Simulation summary

* K₂TaNbO₆ (R3m, rhombohedral), -0.75% biaxial strain in the (0001) plane: LDA (remark: doubtful) m_e* 0.47 mₑ
* TiCo₂Ni (P4/mmm, tetragonal), -1.6% biaxial strain in the (100) plane: r2SCAN (remark: doubtful) magnetization M 0.45 Bohr magnetons per atom
* MgHg₃Zn₂S₆ (P3m1, trigonal): PBE atomic volume 23.9 A^3/atom
* Ga₈PAs₆Sb (Pmm2, orthorhombic), +2% biaxial strain in the (001) plane: GLLB-SC hole effective mass m_h* harmonically averaged over directions 0.078 mₑ
* La₂GeCl₂ (R3̄m, rhombohedral): rev-vdW-DF2 calculated lowest direct bandgap 0.457 eV
* CdI2-type MgI₂, +1% biaxial strain in the (0001) plane: PBE+D3(BJ) m_e* 0.48 mₑ
* ScAlIn₂O₆ (R3, rhombohedral), -3% uniaxial strain along [0001]: PBEsol0 calculated energy band gap 4.85 eV
* ScInSe₂Te (R3m, rhombohedral), on the lattice of ScGaSe2Te: LDA (remark: doubtful) D(E) averaged from about 0.2 eV below to about 0.2 eV above E_F 0.184 states/eV per atom
* Ga₄Te₃Se (P3m1, trigonal): r2SCAN+D3(BJ) atomic volume 28.9 A^3/atom
* SrPbTi₂O₆ (P4/mmm, tetragonal): PBE atomic volume 12.4 A^3/atom
* Ti₂GeSi₃ (P2/c, monoclinic): PBEsol minimum first-shell distance around Ti 2.551 angstrom, longest center-to-vertex distance in the Ti coordination polyhedron 3.244 angstrom
* CsAgF₃ (I4/mcm, tetragonal), -2.4% biaxial strain in the (100) plane: r2SCAN D(E) averaged from about 0.2 eV below to about 0.2 eV above E_F 0.205 states/eV per atom, E(ε) − E(0) 6.872 meV/atom, average of the two in-plane principal stresses (tension taken as positive) -2.463 GPa